Calculated properties

isolated neutral Mn–Cs diatomic system, lowest electronic state found, relative to the separate atoms / scalar-relativistic CCSD(T) (remark: not checked against measurements) / E_int at R = 1.5 Å: 22.99 eV / E_int at R = 2.8 Å: 1.103 eV / E_int at R = 3 Å: 0.711 eV / E_int at R = 3.25 Å: 0.307 eV
Cl-terminated Si(100)-(2×1), one Cl per dimer atom, etch step (*Si)GeCl3 + Cl(g) → *Si• + GeCl4(g) (Cl• breaking the last Ge-Si back bond, from the Ge side; once the site has reacted with 2 Cl2; Ge in place of the reacting Si atom), 1.18 nm² cell / r²SCAN+rVV10 (remark: includes the strain of a crowded layer) / r(Ge-Cl) at the TS, bond formed: 2.92 Å / Ge-Si separation at the saddle point (bond broken in the reaction): 2.63 Å / ω_imag at the TS, lower bound on its absolute value: 162 1/cm
dipolar dissociation (DD) channel e⁻ + InH(NH2) → [NH2]⁻ + [InH]⁺ + e⁻ (gas phase) / PBE0-D3(BJ)//ωB97X-D3(BJ) (remark: not checked against measurements) / thermochemical threshold E_th(0 K): 9.02 eV
nickel monosilicide in Pmmn, with the a axis shorter than b / PBEsol (remark: not checked against measurements) / ħ²ω_p² (Drude, E ∥ a): 24.6 eV² / square of the intraband plasma energy along the b axis: 23.3 eV² / square of the intraband plasma energy along the c axis: 29.7 eV²
reduced-density amorphous InGaZnO4 (ρ = 5.53 g cm⁻³), In atom (neighbours O at 2.10, 2.10, 2.13, 2.18 and 2.21 Å; nearest metal Ga at 2.91 Å; 4.75 Å from the defect) at an O vacancy (charge +1; the missing O was bonded to 2 In and 1 Ga; nearest metals In at 2.0 Å, Ga at 2.0 Å, In at 2.7 Å, Ga at 2.9 Å and Zn at 3.3 Å) / LAK on r²SCAN geometries (remark: not checked against measurements; a learned potential made the glass; the isotropic part lacks core polarization; this form is never the stable one in HSE06) / ¹¹⁵In isotropic hyperfine coupling constant: 75.9 MHz / ¹¹⁵In hyperfine coupling tensor principal component (smallest in magnitude): 72.5 MHz / principal value of A(¹¹⁵In) with the second-largest magnitude: 72.7 MHz / A_max(¹¹⁵In) (hyperfine principal value of largest magnitude): 82.5 MHz
gas-phase dissociative electron attachment e⁻ + ScHEt2 → ScEt2 + H⁻ / ωB97M-V//ωB97X-D3(BJ) (remark: not checked against measurements) / thermochemical threshold E_th(0 K): 2.53 eV
tungsten monocarbide in P-6m2, Cu interstitial migration / PBEsol on r²SCAN geometries (remark: not checked against measurements) / migration barrier within the (001) plane: 3.59 eV / upper bound on the migration barrier for three-dimensional diffusion: 5.74 eV / formation energy of the highest transition state for Cu migration, referenced to bulk Cu: 9.93 eV
SiHMe3 adsorbed on α-cristobalite SiO2(101) with 4.9 Si-CH3 per nm², coverage 0.61 per nm², intact / r²SCAN+rVV10 / Q_Bader(adsorbate), net: 0.01 e / adsorption-induced vacuum level shift: -0.06 eV
anatase TiO2 with 1 Sr for Ti and 2 interstitial H in 16 formula units, lowest arrangement found, stress-free, space group C2, the ideal anatase cell's axes a ≤ b / LDA (remark: not checked against measurements) / cell length a: 3.726 Å / lattice parameter b: 3.726 Å / cell parameter along the c axis: 10.007 Å / V_cell/Z: 34.73 Å^3 / greatest deviation of any interaxial angle from 90°: 0.3 degrees
orthorhombic Pca2_1 Hf0.5Zr0.5O2 doped with Sn on 6.25% of the cation sites, with uncompensated vacancies on 1.56% of the O sites, stress-free, one quasi-random Hf15Zr15Sn2O63 cell, uniform polarization reversal with the polar and spacer layers swapping roles / r²SCAN+rVV10 (remark: this method missed its lab check; another path to the same state is lower; real films switch at far lower fields) / E_c (intrinsic, max. path slope, forward): 14.0 MV/cm / ideal coercive field from the steepest point of the switching energy profile, backward: 12.3 MV/cm
bare monoclinic HfO2(-111) substrate, ordered monolayer of the amine C10H6F17N (R-NH2 → RNH2*, R = 1H,1H,2H,2H-perfluorodecyl), 3.44 molecules per nm², 3 per cell / optB88-vdW on rev-vdW-DF2 geometries (remark: this kind of calculation missed its lab check; such changes were mostly too negative) / WF shift vs. uncoated substrate (flat-band vacuum-level step): -1.28 eV
gas-phase ion-pair formation e⁻ + Al(C5Me5)Me → AlMe⁺ + C5Me5⁻ + e⁻ / PBE0-D3(BJ)//ωB97X-D3(BJ) (remark: not checked against measurements) / thermochemical threshold E_th(0 K): 8.42 eV
amorphous Si3N4 with 4.3 NH2 and 4.3 NH per nm², reaction N-H* + APTES → N-Si(OEt)2(C3H8N)* + EtOH (APTES = (3-aminopropyl)triethoxysilane), 1.16 nm² cell, gas at 10 Pa / transition-state theory on rev-vdW-DF2//r²SCAN+rVV10 (remark: this method missed its lab check on sticking probabilities; a higher saddle may lie on the way; crowded by its periodic images; its edge-sharing tetrahedra may be unusually reactive; one patch of a glass that a learned potential made; the slab has a lower form; with estimated vibrations) / log10 of the rate constant from the adsorbed state in s⁻¹ at 250 °C: -0.5
pristine (100) surface of TiN, reaction [C4H10O3Si]H* + MoCl5 → [C4H10O3Si]MoCl4* + HCl at a full inhibitor layer of butyltrihydroxysilane (bound by Si(nBu)(OH)3 → SiC4H11O3* + ½ H2; 5.6 per nm²), less one molecule per cell,, 1.78 nm² cell / r²SCAN+rVV10 / d(H–Cl) of the reacting pair at the TS: 1.56 Å / d(Mo–O) of the reacting pair at the TS: 2.12 Å / d(O–H) of the reacting pair at the TS: 1.18 Å / d(Mo–Cl) of the reacting pair at the TS: 3.35 Å
amorphous In-Ga-Zn oxide (In:Ga:Zn = 2:2:1), O atom (of a hydroxyl; neighbours In at 2.23 Å (which has 6 O), In at 2.25 Å (6 O); H at 0.986 Å; 0.99 Å from the defect) at interstitial H (charge -1; as a hydroxyl; nearest metals Ga at 2.3 Å, In at 2.6 Å, In at 2.7 Å, Ga at 2.7 Å and In at 2.9 Å) / r2SCAN (remark: such values missed their lab check; a learned potential made the glass; the structure isn't a minimum in HSE06; metals trap two of the electrons, and in HSE06 such forms are almost never as stable as charge +1) / C_Q(¹⁷O): -4.98 MHz / quadrupolar asymmetry parameter η_Q: 0.28
initially bare Ag(111), after adsorbing 6.9 Cl per nm², removal of one surface atom as Ag(g), 0.86 nm² cell / RPBE//r²SCAN+rVV10 (remark: not checked against measurements; an upper bound) / energy cost of removal at the easiest site found, with any ligands abstracted from the surface: 1.80 eV
the gas-phase reaction [MoF4]2 → 2 MoF4 / a collision-limit estimate on CCSD(T)//PBE0-D3(BJ) (remark: not checked against measurements; a ground state's spin is unsure) / upper bound on log10(k∞/s⁻¹) at 200 °C: 6.5 / upper bound on log10(k∞/s⁻¹) at 300 °C: 8.6 / upper bound on log10(k∞/s⁻¹) at 400 °C: 10.0
HfO2 (amorphous) on WSe2 (monolayer), O atom (bonded to 2 Hf at 1.93 to 1.96 Å with an angle of 111°; 1.8 Å into the amorphous HfO2 from the interface) in a stack / r²SCAN ΔSCF on HSE06+D3(BJ) geometries (remark: atoms' shifts narrowly missed their lab check; one small model of the interface) / O 1s CLS vs. mean BE inside a-HfO2: -0.86 eV
reaction dmpd* → CH3C(CH2)CC(CH2)CH3* + H* on Ru(10-11), dmpd: 2,4-dimethylpentadienyl / rev-vdW-DF2 (remark: not checked against measurements) / reaction energy at infinite separation of the adsorbed species: -0.41 eV
gas-phase reaction Si(iBu)Cl3 → SiCl3 + iBu / a collision-limit estimate on ωB97M(2)//PBE0-D3(BJ) (remark: not checked against measurements) / upper bound on log10(k∞/s⁻¹) at 200 °C: -22.8 / upper bound on log10(k∞/s⁻¹) at 300 °C: -15.3 / upper bound on log10(k∞/s⁻¹) at 400 °C: -10.0
isolated neutral Te–Bi diatomic system, lowest electronic state found, head-on collision, by centre-of-mass energy / scalar-relativistic CCSD(T) (remark: not checked against measurements) / distance of closest approach at 300 eV: 1.058 Å
the Σ17 (334)[1-10] symmetric tilt grain boundary in bcc Ta / RPBE (remark: the same calculation in r2SCAN missed its lab check; a lower structure may exist; may depend on the cell's size) / E_GB: 1.302 J m⁻²
cleavage of the Si–N bond by aqueous OH⁻ in the Si(NH2)3-NHCH3 cluster model of SiCN, 3 further explicit waters, etchant at 1 mol/L, associative path / DLPNO-CCSD(T)/CBS//B3LYP-D4 plus ωB97M-V/SMD solvation (remark: this method missed its lab check) / relative Gibbs energy of the pre-reactive complex (25 °C, separated reactants as zero): 26.8 kJ/mol / Gibbs energy of activation Δ‡G for TS1 measured from the isolated reactants (formation of the Si-O bond, 25 °C): 80.0 kJ/mol / G(first intermediate, adduct) − G(separated reactants) at 25 °C: 44.2 kJ/mol / Gibbs free energy of the second intermediate (adduct) relative to the separated reactants at 25 °C: 26.8 kJ/mol / product-complex free energy at 25 °C, referenced to the free reactants: -29.2 kJ/mol
4H-carborundum, Si interstitial (Si_i), in its lowest form at each charge / HSE06 (remark: not checked against measurements) / change in defect formation energy at -1.5% volumetric strain under hydrostatic deformation, charge state +2, Fermi level at the VBM: 253 meV / change in defect formation energy at +1.5% volumetric strain under hydrostatic deformation, charge state +2, Fermi level at the VBM: -246 meV / change in defect formation energy at -2% biaxial strain in the (001) plane for charge state +2, with the Fermi level at the VBM: 596 meV / change in defect formation energy at +2% biaxial strain in the (001) plane for charge state +2, with the Fermi level at the VBM: -268 meV / ΔE_form (-1% strain, uniaxial stress ∥ [100], q = +2, E_F at VBM, most stable orientation): 220 meV / ΔE_form (+1% strain, uniaxial stress ∥ [100], q = +2, E_F at VBM, most stable orientation): -17 meV
amorphous indium-gallium oxide (1:5 In:Ga), H atom (of a hydroxyl; nearest O at 0.978 and 1.73 Å; its O has Ga at 1.94 Å (which has 5 O), Ga at 2.16 Å (5 O)) at interstitial H (charge -1; as a hydroxyl; nearest metals Ga at 2.6 Å, Ga at 2.6 Å, Ga at 2.7 Å, Ga at 2.8 Å and Ga at 2.8 Å) / LAK on r²SCAN geometries (remark: such values missed their lab check, which had only other elements; a learned potential made the glass; metals trap two of the electrons, and in HSE06 such forms are almost never as stable as charge +1; includes a lasting rearrangement of the glass) / ²H quadrupole coupling C_Q (eQV_zz/h): 0.244 MHz / quadrupolar asymmetry parameter η_Q: 0.02
reaction Al(CH3)3* + NiCl2* → Al(CH3)3Cl* + NiCl* on the Al/Ni-terminated NiAl(110) surface / optB88-vdW//rev-vdW-DF2 (remark: the same calculation in rev-vdW-DF2 missed its lab check; close to its periodic image, so may depend on the cell's size; a lower path, on which other bonds change too, may exist; only an estimate, as no saddle converged; further bonds break past the saddle) / activation barrier from reactants adsorbed at infinite separation: 0.82 eV
gas-phase reaction H2O → OH + H / a collision-limit estimate on ωB97M(2)//PBE0-D3(BJ) with Lindemann falloff (remark: not checked against measurements) / upper-limit log10 k (k in s⁻¹) at 300 °C with 100 Pa of N2 as bath gas: -36.3
near-interface V_O, amorphous HfO2 on 1L WS2, 3.2 Å into the amorphous HfO2 from interface 1, total charge +1, reaction: H in the O vacancy → the vacancy + H on a nearby anion / HSE06+D3(BJ) + transition-state theory with a kT/h prefactor (remark: one path at one site in one model; not checked against measurements) / common logarithm of the forward rate coefficient in s⁻¹, with zero-point correction, at 125 °C: -17.3 / common logarithm of the forward rate coefficient in s⁻¹, with zero-point correction, at 400 °C: -4.7
Li-Al co-doped wurtzite ZnO with 16.7% Li and 16.7% Al on the cation sites, stress-free, one quasi-random Zn32Li8Al8O48 cell / r²SCAN+rVV10 (remark: not checked against measurements) / piezoelectrically stiffened longitudinal sound velocity along the c axis: 6.46 km/s
bare (110) face of molybdenum, reaction Hf(NMe2)4 → C8H23HfN4* + H* (by C-H scission; Hf(NMe2)4 = tetrakis(dimethylamido)hafnium) at a full inhibitor layer of ethanol (bound by EtOH → C2H5O* + ½ H2; 5.9 per nm²), 1.54 nm² cell, gas at 10 Pa / transition-state theory on r²SCAN+rVV10 (remark: not checked against measurements; an unconfirmed saddle; with estimated vibrations) / Arrhenius parameter E_a for the rate constant from the adsorbed state at 250 °C: 1.33 eV / log10 of the forward prefactor in s⁻¹ at 250 °C, with the adsorbed state as the initial state: 9.1 / log10 of the rate constant from the adsorbed state in s⁻¹ at 250 °C: -3.7 / log10(k_−1/s⁻¹) for the reverse step at 250 °C: 4.1 / log10 of the reaction probability at 250 °C: -17.8
clean TiSi2(001) with the C54 structure, reaction Ru(tmm)(CO)3 → Ru(tmm)(CO)2* + CO* (Ru(tmm)(CO)3 = tricarbonyl(trimethylenemethane)ruthenium) at a full inhibitor layer of acetic acid (bound by AcOH → C2H3O2* + H*; 3.2 per nm²), less one molecule per cell,, 1.57 nm² cell, gas at 10 Pa / transition-state theory on r²SCAN+rVV10 (remark: not checked against measurements; a spectator ligand has slipped on or left its metal; from a constrained structure, not a true saddle; the slab has a lower form; with estimated vibrations) / log10 of the forward prefactor in s⁻¹ at 250 °C, with the adsorbed state as the initial state: 13.1 / log10 of the rate constant from the adsorbed state in s⁻¹ at 250 °C: 7.5
reaction Co(EtCp)2(g) + AlI3(g) + 5 H2(g) → CoAl(s) + 7 C2H4(g) + 3/2 I2(g) / RPBE//rev-vdW-DF2 (remark: this method missed its lab check, putting depositions too far uphill) / reaction energy from total electronic energies: 2.09 eV / Δ_rG at 200 °C, p_i = 1 bar for every gas: 0.78 eV / Δ_rG at 300 °C, p_i = 1 bar for every gas: 0.40 eV / Δ_rG at 400 °C, p_i = 1 bar for every gas: 0.05 eV